DFT results

When a defect pair of H at an interstitial site and an Y atom occupying an Al lattice site (H$_{i}$–Y$_{Al}$) in α-aluminium oxide (charge -1, atom: Y with 1 H at 1.83 Å and 6 O at 2.10 to 2.27 Å, part of the defect) is calculated with HSE06 ΔSCF on r2SCAN geometries (remark: such values missed their lab check, which had only other elements), the core-level Y 3d binding-energy shift (relative to Y on Al's site at charge 0) is -1.58 eV.